BP (F-43m) with 6.25% of the P atoms replaced by Si (2.7×10²¹ cm⁻³), neutral dopants in a periodic supercell, undoped r2SCAN lattice parameters, without SOC; HSE06 on r2SCAN geometries (remark: this method missed its lab check); optical effective mass of the undoped host at the same hole concentration in the rigid-band approximation 0.442 m₀; unscreened free-carrier plasma energy from rigid emptying of the undoped host's valence bands to the same hole concentration 2.89 eV
adsorbed Ru monomer on S-modified Pt(111) (¼ ML S); r2SCAN+rVV10 (remark: this method missed its lab check on metal adatoms; the program warned about an electronic state; the added element's arrangement is assumed); adatom adsorption energy E_ads (gas-phase atom as zero, negative if bound) -4.246 eV
gas-phase dissociative ionization e⁻ + Cu(acac)(py) → Cu(acac)⁺ + pyridine + 2 e⁻, acac: acetylacetonato, py: pyridine; r2SCAN-D4//ωB97X-D3(BJ) (remark: not checked against measurements; the double hybrid and the other functionals disagree); 0 K thermochemical threshold energy 8.81 eV
NbF4 + GeH3F abstraction channel of the gas-phase NbF5 + GeH3 reaction; transition-state theory with Eckart tunneling on ωB97M-V//ωB97X-D3(BJ) (remark: not checked against measurements); log10 of the high-pressure-limit rate constant (cm³ molecule⁻¹ s⁻¹) at 100 °C -16.0; log10 of the high-pressure-limit rate constant (cm³ molecule⁻¹ s⁻¹) at 200 °C -15.4; log10 of the high-pressure-limit rate constant (cm³ molecule⁻¹ s⁻¹) at 300 °C -15.1; log10 of the high-pressure-limit rate constant (cm³ molecule⁻¹ s⁻¹) at 400 °C -14.8
polar orthorhombic (Pca21) ZrO2 with Sr on 3.12% of the cation sites, compensating vacancies on 1.56% of the O sites and uncompensated vacancies on 3.12% of the O sites, stress-free, one quasi-random Zr31SrO61 cell; HSE06 hybrid DFT (remark: not checked against measurements); B_VRH 195 GPa; arithmetic mean of the Voigt and Reuss shear moduli 96 GPa
rutile TiO2 (P42/mnm), Tc_Ti center, spin-polarized, total moment 1 μB at charge state +2 and 2 μB at charge state +1; HSE06 hybrid DFT (remark: depends on the cell's size; such values missed their lab check); emission FWHM at 0 K for electron capture in charge state +2 0.49 eV
hydroxylated bixbyite Y2O3(111), with 3.1 bridging OH per nm², etch step *Y + *OH + HF(g) + NH3(g) → *Y-F + H2O(g) + NH3(g) (HF turning OH into H2O, with NH3 as the proton's relay), lateral cell area of 1.94 nm²; r2SCAN+rVV10; zero-point correction to ΔEr, non-interacting reactants to non-interacting products 0.02 eV
ZrO2(-111) (monoclinic, clean surface), Cl atom (bonded to Si; Cl-Si 2.04 Å; one of 2 alike) of intact adsorbed Si2Cl6, coverage = 0.75/nm2; HSE06 ΔSCF on r2SCAN+rVV10 geometries (remark: its lab check passed, but had no case like this; at best metastable, as a reacted form is lower); Cl 2p3/2 binding energy (referenced to the vacuum level of the adsorbate-free surface, calibrated to one measured line) 204.83 eV
clean InP(110), neutral N atom on P's site, 1.47 nm² cell; r2SCAN+rVV10 (remark: this method missed its lab check); surface segregation energy referenced to layer 6, negative if favored 0.05 eV; segregation energy from the sixth atomic layer to the second atomic layer, negative if favourable -0.18 eV; segregation energy from the sixth atomic layer to the third atomic layer, negative if favourable 0.09 eV; layer-6-to-layer-4 segregation energy, negative values favour segregation -0.02 eV
interstitial Be atom in OSG (SiCOH) with two methyl groups per three Si atoms, averaged over the lowest-energy site in each cell; r2SCAN+rVV10 on r2SCAN geometries (remark: not checked against measurements; the glass is a bond-switching model); transition level (0/+2) above Ev 2.74 eV
single Ir interstitial in amorphous SiOₓ, x = 1.5, in the 0 charge state, mean over the most stable site of each cell; r2SCAN meta-GGA (remark: the glass is a bond-switching model); net magnetic moment (spin) 1 Bohr magnetons
missing oxygen atom in amorphous In-Ga-Zn oxide with In, Ga and Zn in the atomic ratio 5:1:3, N = 168 atoms, sample 5; HISS (remark: a learned potential made the glass; not checked against measurements); long-range Em from the lowest-energy site in the +2 charge state 1.48 eV